Within PBEsol on r2SCAN geometries, Cd impurity in B₂Zr [P6/mmm] (element-rich limits at μi = μi(pure element) or where a vacancy formation energy reaches zero, other compounds neglected) (remark: the same calculation in r2SCAN missed its lab check; may not be converged with the cell's size; this route is in doubt) is found to have an equilibrium activation energy of diffusion by Zr vacancies, from its most stable site (Zr-rich) of 11.94 eV and an equilibrium activation energy of diffusion by Zr vacancies, from its most stable site (B-rich) of 7.65 eV. The etch step *HfBr + HBr(g) → *HfBr-Br + H (on 1 O) (HBr splitting its H-Br bond; once the site has reacted with 1 HBr) on a-HfO₂ surface, no adsorbates (surface unit cell of 1.19 nm²) was studied in ωB97M-V//r2SCAN+rVV10 (remark: not checked against measurements; one patch of a glass that a learned potential made; other bonds change too), where its energy of the same dissociation (from the separated reactants to its lowest product found, which may be bonded otherwise than in the equation) equals -0.59 eV. the reaction CH3CC* → CH2CC* + H* on Si-terminated Mo5Si3(110) was studied in harmonic transition-state theory on r2SCAN+rVV10//rev-vdW-DF2 (remark: the same calculation in rev-vdW-DF2 missed its lab check on barriers; the barrier may be too low, as DFT didn't follow the whole path), where its log10 of the forward rate constant in s⁻¹ (200 °C) equals -2.1, its log10 of the forward rate constant in s⁻¹ (300 °C) equals 0.3, its log10 of the forward rate constant in s⁻¹ (400 °C) equals 2.0 and its log10 of the backward rate constant in s⁻¹ (300 °C, per site at unit coverages) equals 3.6. Within LAK on r2SCAN geometries, an O atom (bonded to 2 Ga and 1 Zn at 1.80 to 1.99 Å) in amorphous ternary oxide containing gallium and zinc in a mole ratio of 2 to 1 (quenched structure 5, no defects) (remark: such values missed their lab check; a learned potential made the glass) is found to have a quadrupole coupling C_Q of ¹⁷O of 4.87 MHz. Within r2SCAN ΔSCF on r2SCAN+rVV10 geometries, a C atom (in C6H19N3OTa; bonded to 3 H and N; one of 6 alike) of the adsorbed product of the step O-Ta(NMe2)4* + H2O → O-Ta(NMe2)3(OH)* + HNMe2 (earlier: Ta(NMe2)5 binds at O-H and loses NMe2 as HNMe2) on hydroxylated hexagonal La₂O₃(0001) surface at a coverage of 10.0 OH nm⁻² (surface coverage 0.83 nm⁻²) (remark: not checked against measurements; one of several forms of this termination; the surface is metastable, as it has a lower form; the product may have lower forms) is found to have an initial-state part of the C 1s shift (relative to C bonded to 3 H and N in gaseous Ta(NMe2)5) of -0.72 eV. the reaction cyclo[CH(SiI₂)CHCHCHCH]* → cyclo[CH(SiI)CHCHCHCH]* + I* on Mo/Si-terminated tetragonal MoSi₂(110) was studied in harmonic transition-state theory on optB88-vdW//rev-vdW-DF2 (remark: the same calculation in rev-vdW-DF2 missed its lab check on barriers; the saddle has no imaginary mode on a rigid slab), where its log10 of the forward rate constant in s⁻¹ (200 °C) equals 6.6, its log10 of the forward rate constant in s⁻¹ (300 °C) equals 7.6, its log10 of the forward rate constant in s⁻¹ (400 °C) equals 8.3 and its log10 of the backward rate constant in s⁻¹ (300 °C, per site at unit coverages) equals 5.7. The N_O defect in C-type O₃Y₂ (total magnetic moment 1 μB for q = +4 and 2 μB for q = +3, metastable configuration at q = +3) was studied in HISS (remark: it has rearranged away from the named sites; one charge is never the lowest (negative U); a lower electronic state was found; from an extrapolated curve; such barriers missed their lab check, and real ones can be far lower), where its classical capture barrier from the configuration-coordinate curves (electron capture at charge +4) equals 0.83 eV. Within TASK, interstitial hydrogen close to the interface between pseudomorphic Al₀.₅Ga₀.₅N and GaN(0001) (2.6 Å into the Al0.5Ga0.5N from interface 2, the N face, (000-1), of GaN against Al0.5Ga0.5N, bonded to 1 Ga + 1 N at charge +1, bonded to 1 Al + 2 Ga at charge -1) (remark: one site in one model; the same calculation in HSE06 missed its lab check) is found to have a transition level above valence band of GaN (+1/-1) of 2.25 eV. an O vacancy with added NH near the interface of amorphous HfO2 on amorphous In2O3 (0.0 Å into the amorphous HfO2 from interface 1) was studied in HISS (remark: one site in one model; a metastable level in HSE06; the glass itself may hold the carrier; the passivant doesn't stay bonded at the defect; the defect moves or rebonds away from this site; a nearby site is lower; a lower state of another sort isn't counted; includes a wider rearrangement of the stack; its depth differs with its charge; the same calculation in HSE06 missed its lab check), where its transition level above valence band of amorphous In2O3 (+5/+4) equals 2.90 eV. Within LC-ωPBE-D3(BJ)/SMD//B3LYP-D4, the aqueous oxidation of the Si-Si bond of Si(SiH3)F2-SiH3 (a cluster model of silicon) by H2O2 (6 further explicit waters, etchant at 1 mol/L, multistep oxidation) (remark: this method missed its lab check) is found to have a Gibbs energy of the reactant complex relative to the separated reactants (25 °C) of 27.3 kJ/mol, a Gibbs energy of the intermediate relative to the separated reactants (adduct, 25 °C) of 31.2 kJ/mol, a Gibbs energy of the second transition state relative to the separated reactants (Si-O forms, Si-Si breaks, O-O breaks and 2 H transfers, 25 °C) of 85.0 kJ/mol and a Gibbs energy of the product complex relative to the separated reactants (25 °C) of -515.7 kJ/mol. The Si_B-O_N associate in h-BN (at the measured lattice, charge -2, atom: O with 2 B at 1.35 to 1.52 Å, part of the defect) was studied in PBEsol ΔSCF on r2SCAN geometries (remark: such values missed their lab check), where its core-level O 1s binding-energy shift (relative to O on N's site at charge +1) equals -6.83 eV. diffusion of the N vacancy along the Σ5 (310)[001] symmetric tilt grain boundary in rock-salt ZrN was studied in r²SCAN (remark: not checked against measurements; the host has moments that may be an artifact), where its segregation energy from the same defect in bulk ZrN (negative if bound) equals -0.31 eV. Within HSE06 ΔSCF on r2SCAN geometries, an O atom (of a hydroxyl; neighbours Zn at 1.88 Å (which has 4 O), Zn at 1.98 Å (4 O); H at 0.986 Å; 0.99 Å from the defect) at interstitial H (charge -1; as a hydroxyl; nearest metals Zn at 2.2 Å, Zn at 2.4 Å, Ga at 2.5 Å, Ga at 3.0 Å and Ga at 3.0 Å) in amorphous ternary oxide containing gallium and zinc in a mole ratio of 1 to 1 (remark: a learned potential made the glass; metals trap two of the electrons; includes a lasting rearrangement of the glass; without the cell's charged background, about 0.2 eV higher per unit of positive charge) is found to have a core-level O 1s binding-energy shift (relative to its element's mean in the defect-free film) of 0.37 eV. The band of the antisymmetric deformation of CH3 bonded to Si (4 modes per cell) at the reacting site after the step O-H* + O-SiMe2(NMe2)* → (O)2SiMe2* + HNMe2 (earlier: SiMe2(NMe2)2 binds at O-H and loses NMe2 as HNMe2) on hydroxyl-covered (0001) face of alpha-Al₂O₃ with 15.3 bridged OH groups/nm² (1.4 nm² supercell) was studied in GGA-PBEsol (remark: not checked against measurements; the product may have lower forms), where its infrared intensity (per cell, field normal to the surface) equals 2.9 km/mol. The Au_Sc defect in cubic O₃Sc₂ [Ia3̄] (Wyckoff position 24d, 6 O neighbors, mean distance 2.12 Å, chemical potentials referenced to the elemental phases (Δμi = 0)) was studied in HSE (remark: a hybrid suits this metal reservoir poorly; not checked against measurements), where its formation energy with Fermi level in mid gap equals 10.42 eV, its most stable charge with Fermi level in mid gap equals 0.00 e, its formation energy with Fermi level at valence band top (charge +2) equals 8.09 eV, its formation energy with Fermi level at valence band top (charge +1) equals 9.18 eV, its formation energy with Fermi level at valence band top (charge 0) equals 10.42 eV and its formation energy with Fermi level at valence band top (charge -1) equals 13.55 eV. Within HSE, the Li_Be-Li_Be associate in wurtzite BeO [P6₃mc] (ground-state structure at each charge state q) (remark: not checked against measurements) is found to have a change in formation energy at a hydrostatic volume change of -1.5% (charge +1, Fermi level at the valence band top) of 256 meV, a change in formation energy at a hydrostatic volume change of +1.5% (charge +1, Fermi level at the valence band top) of -262 meV, a change in formation energy at -2% biaxial strain in the (001) plane (charge +1, Fermi level at the valence band top) of 389 meV, a change in formation energy at +2% biaxial strain in the (001) plane (charge +1, Fermi level at the valence band top) of -405 meV, a change in formation energy at -1% strain under uniaxial stress along [100] in the most favourable orientation (charge +1, Fermi level at the valence band top) of -30 meV and a change in formation energy at +1% strain under uniaxial stress along [100] in the most favourable orientation (charge +1, Fermi level at the valence band top) of -132 meV. A free-standing 0.87 nm thick (0001) film of TaSi2 [P6222] (4 atomic layers, 300 K, current along [11-20]) was studied in PBEsol on rescaled r2SCAN geometries (remark: not checked against measurements), where its ballistic conductance per width (Fermi level shifted by -0.2 eV) equals 6.71 G₀/nm, its ballistic conductance per width (Fermi level shifted by -0.1 eV) equals 6.52 G₀/nm, its ballistic conductance per width (Fermi level shifted by +0.1 eV) equals 6.95 G₀/nm and its ballistic conductance per width (Fermi level shifted by +0.2 eV) equals 6.84 G₀/nm. The ligand transfer F* + B(NMe2)3 → NMe2* + BF(NMe2)2, which hands NMe2 to a top Zn atom (originally bonded to 4 F and 1 O) on fluorinated wurtzite ZnO(10-10), with 11.9 F per nm² (1.34 nm² cell) was studied in transition-state theory on r2SCAN+rVV10 (remark: this method missed its lab check on barriers; a structure isn't fully relaxed; its electronic state is in doubt; other bonds change too; the path was followed in a higher electronic state; the products lie above the transition state; the surface is metastable, as it has a lower form), where its log10 of the rate constant of crossing the barrier in s⁻¹ (from the adsorbed state, 150 °C) equals 1.1, its log10 of the rate constant of crossing the barrier in s⁻¹ (from the adsorbed state, 250 °C) equals 3.2 and its log10 of the rate constant of crossing the barrier in s⁻¹ (from the adsorbed state, 350 °C) equals 4.6. zinc blende GaN co-doped with 4.17% Sr and 4.17% Ge on the cation sites (zero external stress, random alloy modelled by one Ga₄₄Sr₂Ge₂N₄₈ SQS) was studied in HSE06 on r2SCAN+rVV10 geometries (remark: not checked against measurements), where its energy relative to the wurtzite phase equals 37.0 meV per formula unit. Within r2SCAN ΔSCF on r2SCAN+rVV10 geometries, a C atom (bonded to 3 H and N; one of 6 alike) of intact adsorbed SiMe(NMe2)3 on bare Cu(111) (coverage 1.14 per nm²) (remark: its lab check passed, but had no case like this; the hole is probably overscreened in this small cell) is found to have a core-level C 1s binding energy (from the Fermi level, calibrated to one measured line) of 285.89 eV. Within TASK on r2SCAN geometries, heavily Mn-doped 4H-SiC (P6_3mc) with 2.78% substitution on the Si sublattice (1.3×10²¹ cm⁻³) (dopants: neutral and periodic, site: quasi-cubic, neighbors: 4 C, lattice: undoped r2SCAN, site symmetry: 3m, SOC: off) (remark: not checked against measurements; another form is close in energy, and other methods may prefer it) is found to have a shift on doping of the lowest level into which the valence band edge splits (majority spin) of -0.130 eV, a spectral weight of the lowest level into which the valence band edge splits (majority spin) of 82 %, a shift on doping of the second-lowest level into which the valence band edge splits (majority spin) of 1.510 eV and a spectral weight of the second-lowest level into which the valence band edge splits (majority spin) of 13 %. Within r²SCAN, iridium at the [11̄0] tilt Σ3 (112) symmetric coincidence-site-lattice grain boundary in BCC Mo (most favorable segregation site, 1 solute per 0.73 nm²) is found to have a shortest Ir-Mo distance from the solute of 2.69 Å, a Bader charge of the Ir solute of -1.37 e and a Voronoi volume of the Ir solute of 15.9 Å³. The Ti_Si-C_Si associate in 4H-CSi [P6₃mc] (4H polytype, charge -1, spin 1/2, on the quasi-cubic site of Si and the quasi-cubic site of Si, about C1 symmetry, nucleus: Ti with 4 C at 2.05 to 2.10 Å, part of the defect and with the most spin) was studied in PBEsol on HSE06 geometries (remark: transition-metal guests' couplings missed their lab check; much of the isotropic part may be the PAW potential's error; the orbital term is left out, and may be large), where its isotropic ⁴⁷Ti hyperfine coupling a equals 12.3 MHz. Within r²SCAN, an O atom (bonded to 3 Ga; 2.64 Å from the defect) (the higher in shift of 2 such) at an O vacancy with one H 4.0 Å away (charge +1; as H on metal; the missing O was bonded to 3 Ga; the metals nearest to the vacant site are Ga at 1.7 Å, Ga at 2.1 Å, Ga at 2.4 Å, Ga at 3.0 Å and Ga at 3.4 Å) in amorphous ternary oxide containing gallium and zinc in a mole ratio of 5 to 1 (remark: not checked against measurements; a learned potential made the glass; includes a lasting rearrangement of the glass; without the cell's charged background, about 0.2 eV higher per unit of positive charge; with the core hole its sign may differ) is found to have an initial-state O 1s binding-energy shift (relative to its element's mean in the defect-free film) of 0.38 eV and an initial-state O 1s binding-energy shift (relative to the same atom without the defect) of 0.52 eV. Si–N bond cleavage by H₃PO₄ together with H₃O⁺ in the silicon nitride cluster model Si(NHSiH₃)F₂-NHSiH₃ in aqueous solution (associative route in 1 M pre-associated etchant with 3 extra explicit solvent waters, an alternative to the lowest-lying route located) was studied in ωB97M-V/SMD//B3LYP-D4 (remark: this method missed its lab check; ωB97M-V's Si-N barriers are far below those from measured etch rates), where its Gibbs energy barrier at 25 °C (largest rise from the reactants or any minimum reached first) equals 54.9 kJ/mol. Within r2SCAN+rVV10, the reaction CoCp2 → Co(C5H5)* + C5H5* (dissociative adsorption) on clean Ir(111) (surface cell area 1.02 nm²) (remark: the saddle covers only a later part of the step; the saddle may be that of another motion) is found to have a zero-point correction to the activation barrier (from the adsorbed state) of -0.16 eV and a zero-point correction to the transition-state energy (relative to the separated reactants) of -0.11 eV. A Zn atom (bonded to 4 O; to 5 O without the defect; 2.36 Å from the defect) at an O vacancy holding one H (charge -1; as H on metal; the missing O was bonded to 3 In and 1 Zn; nearest metals In at 2.0 Å, Zn at 2.4 Å, In at 2.4 Å, In at 2.5 Å and Zn at 2.9 Å) in amorphous multicomponent oxide with In, Ga and Zn cations in a mole ratio of 2:1:3 was studied in r²SCAN (remark: not checked against measurements; a learned potential made the glass; metals trap two of the electrons, and in HSE06 such forms are almost never as stable as charge +1; includes a lasting rearrangement of the glass; without the cell's charged background, about 0.2 eV higher per unit of positive charge; with the core hole its sign may differ), where its initial-state Zn 1s binding-energy shift (relative to its element's mean in the defect-free film) equals -0.07 eV and its initial-state Zn 1s binding-energy shift (relative to the same atom without the defect) equals 0.14 eV. Te on O's site in monoclinic ZrO2 [P21/c] (charge -1, spin 1/2, on the O site with 3 Zr at a mean 2.09 Å, about C1 symmetry, nucleus: Zr with 7 O at 2.04 to 2.39 Å and 1 Te at 3.41 Å, 4.12 Å from the atom with the most spin) was studied in HSE (remark: not checked against measurements), where its quadrupole coupling eQVzz/h of ⁹¹Zr equals 32.0 MHz and its field-gradient asymmetry η equals 0.77. Within HSE06-D3(BJ) on r2SCAN+rVV10 geometries, an antiparallel-oriented AlSe-on-PtSe₂ heterobilayer (GaSe-type AlSe), AbC-BaaB (site letters run upward, cations lowercase and anions uppercase, layers constrained to equal in-plane lattice constants) (remark: not checked against measurements; sensitive to the layer spacing, which this method didn't relax) is found to have an energy relative to AbC AccA stacking of 0.98 meV per unit cell. Within rev-vdW-DF2//r2SCAN+rVV10, the reaction BCl3(g) → BCl2* + Cl* (dissociative adsorption) at the two atoms of one dimer (bare Ge and bare Ge) on otherwise Cl-covered Ge(001)-2×1 (2.56 nm² cell) (remark: not checked against measurements) is found to have an adsorption energy before reaction (negative if bound) of -0.49 eV and a reaction energy (from the separated reactants to the product) of -0.81 eV. The Fe_Zn defect in GaInO₄Zn [R3m] (ordered approximant, q = +2 defect with 4 unpaired e⁻) was studied in r2SCAN + T-matrix (remark: not checked against measurements; the defect's scattering is probably a little low; a charged defect's resonance can depend on the cell's size; leaves out scattering by the defect's spin or reorientation; the real, disordered material conducts heat much less well), where its lowest resonant phonon-scattering frequency (sharp or broad, from the scattering phase shifts) equals 2.2 THz. The Zn_Hf defect in HfO₄Si [I4₁/amd] (total magnetic moment 0 μB for q = 0 and 1 μB for q = -1, metastable configuration at q = -1) was studied in HISS (remark: a lower electronic state was found; one charge is never the lowest (negative U); such values missed their lab check), where its vertical emission energy if radiative (electron capture at charge 0) equals 0.85 eV and its vertical photoionization energy (hole release from charge 0) equals 7.36 eV.